Task: estimate the a learned potential, harmonic, on a structure that the potential relaxed and DFT didn't result for ordered K0.2Li0.8Br in P21, No. 4.
Answer: MLIP-predicted lowest ω_opt(Γ) (< 0 if imaginary) 26 1/cm, MLIP highest zone-center phonon frequency without the non-analytical correction 377 1/cm, lowest vibrational wavenumber among modes that double the unit cell (machine-learned force field, negative when imaginary) -9 1/cm and phonon ω_max (MLIP) 390 1/cm

Q: What does PET-OMat, harmonic (on a structure that the potential relaxed and DFT didn't) give for Mn2CuGa in P4/nmm?
A: The MLIP-predicted lowest ω_opt(Γ) (< 0 if imaginary) is 77 1/cm, the MLIP highest zone-center phonon frequency without the non-analytical correction is 253 1/cm, the lowest vibrational wavenumber among modes that double the unit cell (machine-learned force field, negative when imaginary) is 59 1/cm, the MLIP minimum phonon frequency ω_min (negative if imaginary, otherwise 0) is 0 1/cm, the phonon ω_max (MLIP) is 269 1/cm and the ⟨ω_ph⟩ (ML potential) is 162 1/cm.

Task: estimate the PET-MAD, harmonic (on a structure that the potential relaxed and DFT didn't) result for BeCu4Te2 in R-3m, No. 166.
Answer: MLIP-predicted lowest ω_opt(Γ) (< 0 if imaginary) 25 1/cm, MLIP highest zone-center phonon frequency without the non-analytical correction 269 1/cm, lowest vibrational wavenumber among modes that double the unit cell (machine-learned force field, negative when imaginary) -60 1/cm, MLIP minimum phonon frequency ω_min (negative if imaginary, otherwise 0) -60 1/cm and phonon ω_max (MLIP) 306 1/cm

Task: estimate the a learned potential, harmonic, on a structure that the potential relaxed and DFT didn't result for K4SeS2 in R-3m, No. 166.
Answer: MLIP-predicted lowest ω_opt(Γ) (< 0 if imaginary) 11 1/cm, MLIP highest zone-center phonon frequency without the non-analytical correction 248 1/cm, lowest vibrational wavenumber among modes that double the unit cell (machine-learned force field, negative when imaginary) -71 1/cm, MLIP minimum phonon frequency ω_min (negative if imaginary, otherwise 0) -71 1/cm and phonon ω_max (MLIP) 263 1/cm

Q: What does PET-MAD, harmonic (on a structure that the potential relaxed and DFT didn't) give for BaCdC2O6 in R-3c, No. 167?
A: The MLIP-predicted lowest ω_opt(Γ) (< 0 if imaginary) is -49 1/cm, the MLIP highest zone-center phonon frequency without the non-analytical correction is 1398 1/cm, the lowest vibrational wavenumber among modes that double the unit cell (machine-learned force field, negative when imaginary) is -46 1/cm, the MLIP minimum phonon frequency ω_min (negative if imaginary, otherwise 0) is -49 1/cm and the phonon ω_max (MLIP) is 1479 1/cm.

Q: What does PET-OMat, harmonic (on a structure that the potential relaxed and DFT didn't) give for CoCs2H7 in P-42m, No. 111?
A: The MLIP-predicted lowest ω_opt(Γ) (< 0 if imaginary) is -425 1/cm, the MLIP highest zone-center phonon frequency without the non-analytical correction is 2118 1/cm, the lowest vibrational wavenumber among modes that double the unit cell (machine-learned force field, negative when imaginary) is -425 1/cm, the MLIP minimum phonon frequency ω_min (negative if imaginary, otherwise 0) is -425 1/cm and the phonon ω_max (MLIP) is 2119 1/cm.

Q: What does a learned potential, harmonic, on a structure that the potential relaxed and DFT didn't give for FeMnNaAs2 in P42/mmc, No. 131 (element: Na)?
A: The MLIP-predicted lowest ω_opt(Γ) (< 0 if imaginary) is 27 1/cm, the MLIP highest zone-center phonon frequency without the non-analytical correction is 276 1/cm, the lowest vibrational wavenumber among modes that double the unit cell (machine-learned force field, negative when imaginary) is 18 1/cm, the MLIP minimum phonon frequency ω_min (negative if imaginary, otherwise 0) is 0 1/cm, the phonon ω_max (MLIP) is 285 1/cm and the ⟨ω_ph⟩ (ML potential) is 161 1/cm.

Task: estimate the PET-MAD, harmonic (on a structure that the potential relaxed and DFT didn't) result for Nb4Ti in I4/m, No. 87.
Answer: MLIP-predicted lowest ω_opt(Γ) (< 0 if imaginary) 124 1/cm, MLIP highest zone-center phonon frequency without the non-analytical correction 200 1/cm, lowest vibrational wavenumber among modes that double the unit cell (machine-learned force field, negative when imaginary) 58 1/cm, MLIP minimum phonon frequency ω_min (negative if imaginary, otherwise 0) 0 1/cm, phonon ω_max (MLIP) 213 1/cm and ⟨ω_ph⟩ (ML potential) 142 1/cm

Q: What does PET-OMat, harmonic (on a structure that the potential relaxed and DFT didn't) give for Li7Np2N6 in Cmmm?
A: The MLIP-predicted lowest ω_opt(Γ) (< 0 if imaginary) is 88 1/cm, the MLIP highest zone-center phonon frequency without the non-analytical correction is 679 1/cm, the lowest vibrational wavenumber among modes that double the unit cell (machine-learned force field, negative when imaginary) is 19 1/cm, the MLIP minimum phonon frequency ω_min (negative if imaginary, otherwise 0) is 0 1/cm, the phonon ω_max (MLIP) is 701 1/cm and the ⟨ω_ph⟩ (ML potential) is 324 1/cm.

Q: What does PET-OMat, harmonic (on a structure that the potential relaxed and DFT didn't) give for CuBaSi2O6 in Cmcm, No. 63?
A: The MLIP-predicted lowest ω_opt(Γ) (< 0 if imaginary) is 51 1/cm, the MLIP highest zone-center phonon frequency without the non-analytical correction is 1138 1/cm, the lowest vibrational wavenumber among modes that double the unit cell (machine-learned force field, negative when imaginary) is 12 1/cm, the MLIP minimum phonon frequency ω_min (negative if imaginary, otherwise 0) is 0 1/cm, the phonon ω_max (MLIP) is 1173 1/cm and the ⟨ω_ph⟩ (ML potential) is 417 1/cm.

Q: What does PET-OMat, harmonic, on a structure that the potential relaxed and DFT didn't give for Na2FePtO5H in C2/m, No. 12?
A: The MLIP-predicted lowest ω_opt(Γ) (< 0 if imaginary) is 73 1/cm, the MLIP highest zone-center phonon frequency without the non-analytical correction is 3456 1/cm, the lowest vibrational wavenumber among modes that double the unit cell (machine-learned force field, negative when imaginary) is 33 1/cm, the MLIP minimum phonon frequency ω_min (negative if imaginary, otherwise 0) is 0 1/cm, the phonon ω_max (MLIP) is 3461 1/cm and the ⟨ω_ph⟩ (ML potential) is 459 1/cm.

Task: estimate the PET-MAD, harmonic (on a structure that the potential relaxed and DFT didn't) result for KCsAs2O6 in C2, No. 5.
Answer: MLIP-predicted lowest ω_opt(Γ) (< 0 if imaginary) -17 1/cm, MLIP highest zone-center phonon frequency without the non-analytical correction 940 1/cm, lowest vibrational wavenumber among modes that double the unit cell (machine-learned force field, negative when imaginary) -44 1/cm, MLIP minimum phonon frequency ω_min (negative if imaginary, otherwise 0) -44 1/cm and phonon ω_max (MLIP) 969 1/cm

Task: estimate the a learned potential, harmonic, on a structure that the potential relaxed and DFT didn't result for SnCuNaSe2 in P4/nmm, No. 129 (element: Cu).
Answer: MLIP-predicted lowest ω_opt(Γ) (< 0 if imaginary) -36 1/cm, MLIP highest zone-center phonon frequency without the non-analytical correction 206 1/cm, lowest vibrational wavenumber among modes that double the unit cell (machine-learned force field, negative when imaginary) -32 1/cm, MLIP minimum phonon frequency ω_min (negative if imaginary, otherwise 0) -36 1/cm and phonon ω_max (MLIP) 215 1/cm

Q: What does a learned potential, harmonic, on a structure that the potential relaxed and DFT didn't give for Er3Ni2Al2Si2 in Amm2?
A: The MLIP-predicted lowest ω_opt(Γ) (< 0 if imaginary) is 93 1/cm, the MLIP highest zone-center phonon frequency without the non-analytical correction is 363 1/cm, the lowest vibrational wavenumber among modes that double the unit cell (machine-learned force field, negative when imaginary) is 50 1/cm, the MLIP minimum phonon frequency ω_min (negative if imaginary, otherwise 0) is 0 1/cm, the phonon ω_max (MLIP) is 369 1/cm and the ⟨ω_ph⟩ (ML potential) is 195 1/cm.

Q: What does a learned potential, harmonic, on a structure that the potential relaxed and DFT didn't give for Pb2CuF6 in Cmcm?
A: The MLIP-predicted lowest ω_opt(Γ) (< 0 if imaginary) is -86 1/cm, the MLIP highest zone-center phonon frequency without the non-analytical correction is 542 1/cm, the lowest vibrational wavenumber among modes that double the unit cell (machine-learned force field, negative when imaginary) is -176 1/cm, the MLIP minimum phonon frequency ω_min (negative if imaginary, otherwise 0) is -176 1/cm and the phonon ω_max (MLIP) is 558 1/cm.

Task: estimate the PET-MAD, harmonic (on a structure that the potential relaxed and DFT didn't) result for NbNBr in Pmmn, No. 59 (element: Br).
Answer: MLIP-predicted lowest ω_opt(Γ) (< 0 if imaginary) 69 1/cm, MLIP highest zone-center phonon frequency without the non-analytical correction 597 1/cm, lowest vibrational wavenumber among modes that double the unit cell (machine-learned force field, negative when imaginary) -99 1/cm, MLIP minimum phonon frequency ω_min (negative if imaginary, otherwise 0) -99 1/cm and phonon ω_max (MLIP) 641 1/cm

Q: What does PET-MAD, harmonic (on a structure that the potential relaxed and DFT didn't) give for Li8Hg3S6 in C2?
A: The MLIP-predicted lowest ω_opt(Γ) (< 0 if imaginary) is 18 1/cm, the MLIP highest zone-center phonon frequency without the non-analytical correction is 459 1/cm, the lowest vibrational wavenumber among modes that double the unit cell (machine-learned force field, negative when imaginary) is 10 1/cm, the MLIP minimum phonon frequency ω_min (negative if imaginary, otherwise 0) is 0 1/cm, the phonon ω_max (MLIP) is 474 1/cm and the ⟨ω_ph⟩ (ML potential) is 246 1/cm.

Q: What does PET-MAD, harmonic (on a structure that the potential relaxed and DFT didn't) give for GaRbO2 in Cmce, No. 64?
A: The MLIP-predicted lowest ω_opt(Γ) (< 0 if imaginary) is 52 1/cm, the MLIP highest zone-center phonon frequency without the non-analytical correction is 817 1/cm, the lowest vibrational wavenumber among modes that double the unit cell (machine-learned force field, negative when imaginary) is 25 1/cm, the MLIP minimum phonon frequency ω_min (negative if imaginary, otherwise 0) is 0 1/cm, the phonon ω_max (MLIP) is 819 1/cm and the ⟨ω_ph⟩ (ML potential) is 289 1/cm.

Q: What does PET-MAD, harmonic (on a structure that the potential relaxed and DFT didn't) give for GeSi2O6 in I-42m?
A: The MLIP-predicted lowest ω_opt(Γ) (< 0 if imaginary) is 87 1/cm, the MLIP highest zone-center phonon frequency without the non-analytical correction is 1105 1/cm, the lowest vibrational wavenumber among modes that double the unit cell (machine-learned force field, negative when imaginary) is 61 1/cm, the MLIP minimum phonon frequency ω_min (negative if imaginary, otherwise 0) is 0 1/cm, the phonon ω_max (MLIP) is 1167 1/cm and the ⟨ω_ph⟩ (ML potential) is 510 1/cm.

Q: What does PET-OMat, harmonic, on a structure that the potential relaxed and DFT didn't give for Mn3CaBa3O9 in P-6m2, No. 187?
A: The MLIP-predicted lowest ω_opt(Γ) (< 0 if imaginary) is 70 1/cm, the MLIP highest zone-center phonon frequency without the non-analytical correction is 646 1/cm, the lowest vibrational wavenumber among modes that double the unit cell (machine-learned force field, negative when imaginary) is 19 1/cm, the MLIP minimum phonon frequency ω_min (negative if imaginary, otherwise 0) is 0 1/cm, the phonon ω_max (MLIP) is 646 1/cm and the ⟨ω_ph⟩ (ML potential) is 287 1/cm.

Task: estimate the PET-OMat, harmonic (on a structure that the potential relaxed and DFT didn't) result for TiZrHf4 in P-6m2, No. 187.
Answer: MLIP-predicted lowest ω_opt(Γ) (< 0 if imaginary) 46 1/cm, MLIP highest zone-center phonon frequency without the non-analytical correction 211 1/cm, lowest vibrational wavenumber among modes that double the unit cell (machine-learned force field, negative when imaginary) 25 1/cm, MLIP minimum phonon frequency ω_min (negative if imaginary, otherwise 0) 0 1/cm, phonon ω_max (MLIP) 211 1/cm and ⟨ω_ph⟩ (ML potential) 113 1/cm

Q: What does a learned potential, harmonic, on a structure that the potential relaxed and DFT didn't give for Pd2Si in P-62m?
A: The MLIP-predicted lowest ω_opt(Γ) (< 0 if imaginary) is 51 1/cm, the MLIP highest zone-center phonon frequency without the non-analytical correction is 372 1/cm, the lowest vibrational wavenumber among modes that double the unit cell (machine-learned force field, negative when imaginary) is 40 1/cm, the MLIP minimum phonon frequency ω_min (negative if imaginary, otherwise 0) is 0 1/cm, the phonon ω_max (MLIP) is 426 1/cm and the ⟨ω_ph⟩ (ML potential) is 193 1/cm.

Q: What does a learned potential, harmonic, on a structure that the potential relaxed and DFT didn't give for Sr2Sb2O2S3 in C2, No. 5?
A: The MLIP-predicted lowest ω_opt(Γ) (< 0 if imaginary) is 66 1/cm, the MLIP highest zone-center phonon frequency without the non-analytical correction is 649 1/cm, the lowest vibrational wavenumber among modes that double the unit cell (machine-learned force field, negative when imaginary) is 27 1/cm, the MLIP minimum phonon frequency ω_min (negative if imaginary, otherwise 0) is 0 1/cm, the phonon ω_max (MLIP) is 656 1/cm and the ⟨ω_ph⟩ (ML potential) is 213 1/cm.

Q: What does PET-OMat, harmonic (on a structure that the potential relaxed and DFT didn't) give for CsMnCl4 in P4/mbm?
A: The MLIP-predicted lowest ω_opt(Γ) (< 0 if imaginary) is -39 1/cm, the MLIP highest zone-center phonon frequency without the non-analytical correction is 329 1/cm, the lowest vibrational wavenumber among modes that double the unit cell (machine-learned force field, negative when imaginary) is -39 1/cm, the MLIP minimum phonon frequency ω_min (negative if imaginary, otherwise 0) is -39 1/cm and the phonon ω_max (MLIP) is 373 1/cm.

Q: What does PET-MAD, harmonic (on a structure that the potential relaxed and DFT didn't) give for TlSnS2 in R-3m?
A: The MLIP-predicted lowest ω_opt(Γ) (< 0 if imaginary) is 47 1/cm, the MLIP highest zone-center phonon frequency without the non-analytical correction is 204 1/cm, the lowest vibrational wavenumber among modes that double the unit cell (machine-learned force field, negative when imaginary) is -182 1/cm, the MLIP minimum phonon frequency ω_min (negative if imaginary, otherwise 0) is -208 1/cm and the phonon ω_max (MLIP) is 255 1/cm.

Q: What does a learned potential, harmonic, on a structure that the potential relaxed and DFT didn't give for Y3CuGeSe7 in P63?
A: The MLIP-predicted lowest ω_opt(Γ) (< 0 if imaginary) is 49 1/cm, the MLIP highest zone-center phonon frequency without the non-analytical correction is 320 1/cm, the lowest vibrational wavenumber among modes that double the unit cell (machine-learned force field, negative when imaginary) is 41 1/cm, the MLIP minimum phonon frequency ω_min (negative if imaginary, otherwise 0) is 0 1/cm, the phonon ω_max (MLIP) is 327 1/cm and the ⟨ω_ph⟩ (ML potential) is 152 1/cm.

Q: What does a learned potential, harmonic, on a structure that the potential relaxed and DFT didn't give for HgLiCsCl4 in I-4, No. 82?
A: The MLIP-predicted lowest ω_opt(Γ) (< 0 if imaginary) is 41 1/cm, the MLIP highest zone-center phonon frequency without the non-analytical correction is 346 1/cm, the lowest vibrational wavenumber among modes that double the unit cell (machine-learned force field, negative when imaginary) is 20 1/cm, the MLIP minimum phonon frequency ω_min (negative if imaginary, otherwise 0) is 0 1/cm, the phonon ω_max (MLIP) is 381 1/cm and the ⟨ω_ph⟩ (ML potential) is 143 1/cm.

Task: estimate the a learned potential, harmonic, on a structure that the potential relaxed and DFT didn't result for MnAuSn in F-43m (element: Mn).
Answer: MLIP-predicted lowest ω_opt(Γ) (< 0 if imaginary) 151 1/cm, MLIP highest zone-center phonon frequency without the non-analytical correction 166 1/cm, lowest vibrational wavenumber among modes that double the unit cell (machine-learned force field, negative when imaginary) 47 1/cm, MLIP minimum phonon frequency ω_min (negative if imaginary, otherwise 0) 0 1/cm, phonon ω_max (MLIP) 192 1/cm and ⟨ω_ph⟩ (ML potential) 128 1/cm